DFT results

transition-state theory on rev-vdW-DF2//r2SCAN+rVV10 (no better than guessing on published processes) gives the initial uptake of bis(cyclopentadienyl)cobalt after the inhibitor acetylacetone (enol) (100 Pa; a layer with a one-molecule gap in each cell wherever it stays) on bare Cu(111) vs. methylated amorphous SiO2 standing in for SiOCH, σ(Si-CH3) = 2.8 nm⁻², σ(OH) = 1.4 nm⁻² (at 10 Pa precursor) (remark: this method missed its lab check on sticking probabilities; first steps on ideal surfaces, not a film's selectivity; one patch of a glass that a learned potential made; the slab may have a lower form; this approach missed its lab check on selectivity; uptake on Cu(111) is rough) a log10 of the uptake rate ratio of Cu(111) to SiOCH at 150 °C of 10.5, a log10 of the uptake rate ratio of Cu(111) to SiOCH at 250 °C of 7.4 and a log10 of the uptake rate ratio of Cu(111) to SiOCH at 350 °C of 5.4.